First-principles data

Crystal  System  Method  Remark  C_Q(¹⁷O) [MHz]  Asymmetry parameter η of the electric field gradient tensor
InGaZnO4 in a low-density amorphous state at 4.75 g/cm³  O atom (bonded to 3 In and 1 Zn; to 2 In and 1 Zn without the defect; 3.22 Å from the defect) at interstitial H (charge -1; as H on metal; nearest metals Zn at 1.7 Å, In at 1.8 Å, Zn at 2.9 Å, In at 3.2 Å and Ga at 3.3 Å)  DFT (r2SCAN)  such values missed their lab check; a learned potential made the glass; usually not the lowest form at this charge; the sign means little, as η is near 1  1.52  0.94